Simulation summary

Q: What does r2SCAN-D4//rev-vdW-DF2 give for solid Ti(C6H10NO2)2(OtBu)2 (C6H10NO2 has SMILES CC([O-])=CC(=O)N(C)C) (molecular crystal, SG C2/c, 2 f.u./primitive cell) (remark: the same calculation in rev-vdW-DF2 missed its lab check on differences between like compounds)?
A: The ΔH_subl at T = 298 K is 135.5 kJ mol⁻¹.

Q: What does r2SCAN-D4//rev-vdW-DF2 give for solid Mg(tmeda)(hfac)2 (molecular crystal, SG C2/c, 2 f.u./primitive cell) (remark: the same calculation in rev-vdW-DF2 missed its lab check on differences between like compounds)?
A: The ΔH_subl at T = 298 K is 109.5 kJ mol⁻¹.

Task: estimate the r2SCAN+rVV10//rev-vdW-DF2 result for solid Ca(C9H10BN6)2 (C9H10BN6 has SMILES c1cnn([BH-](n2cccn2)n2cccn2)c1) (molecular crystal, space group P21/c, 4 formula units per primitive cell, hypothetical packing copied from the Sr analogue) (remark: the same calculation in rev-vdW-DF2 missed its lab check on differences between like compounds).
Answer: ΔH_subl at T = 298 K 162.0 kJ mol⁻¹

Q: What does rev-vdW-DF2 give for solid Mg(C2H12B2N)2(thf) (C2H12B2N has SMILES [BH3-][N+]([BH3-])(C)C) (Cc molecular solid, Z(prim) = 2) (remark: this method missed its lab check on differences between like compounds; this functional's sublimation energies depend on the pseudopotentials)?
A: The ΔH_subl at T = 298 K is 119.7 kJ mol⁻¹.

Q: What does r2SCAN+rVV10//rev-vdW-DF2 give for solid Sn(C7H11N2)2 (C7H11N2 has SMILES CN(C)Cc1ccc[n-]1) (molecular crystal, SG P21/c, 4 f.u./primitive cell) (remark: the same calculation in rev-vdW-DF2 missed its lab check on differences between like compounds)?
A: The ΔH_subl at T = 298 K is 130.5 kJ mol⁻¹.

Task: estimate the rev-vdW-DF2 result for solid MgNb2(C2H6O)2(OEt)12 (C2H6O has SMILES CCO) (molecular crystal, space group P-1, Z = 1 per primitive cell, ordered model of a disordered crystal) (remark: this method missed its lab check on differences between like compounds; this functional's sublimation energies depend on the pseudopotentials).
Answer: ΔH_subl at T = 298 K 173.8 kJ mol⁻¹

Q: What does r2SCAN-D4//rev-vdW-DF2 give for the sublimation 1/2 Mn2(C4H14NSi2)4(s) → MnC8H28N2Si4(g) (C4H14NSi2 has SMILES C[SiH](C)[N-][SiH](C)C) (crystalline molecular solid, P-1 symmetry, primitive-cell Z = 1) (remark: the same calculation in rev-vdW-DF2 missed its lab check on differences between like compounds; the crystal's bond lengths may be wrong, to judge by measurements)?
A: The ΔH_subl at T = 298 K is 168.4 kJ mol⁻¹.

Q: What does r2SCAN+rVV10//rev-vdW-DF2 give for the sublimation Ga2(C3H7S)6(s) → Ga2(C3H7S)6(g) (C3H7S has SMILES CC(C)[S-]) (molecular crystal, P-1 symmetry, 1 formula unit per primitive cell, putative structure isotypic with the Al analogue, ordered stand-in for a disordered structure) (remark: the same calculation in rev-vdW-DF2 missed its lab check on differences between like compounds)?
A: The ΔH_subl at T = 298 K is 159.5 kJ mol⁻¹.

Task: estimate the PBE0-D4//rev-vdW-DF2 result for solid Ni(C8H16N3S2)2 (C8H16N3S2 has SMILES CCN(CC)C([S-])=NC(=S)N(C)C) (molecular crystal, space group P21/c, 2 formula units per primitive cell) (remark: the same calculation in rev-vdW-DF2 missed its lab check on differences between like compounds).
Answer: ΔH_subl at T = 298 K 196.0 kJ mol⁻¹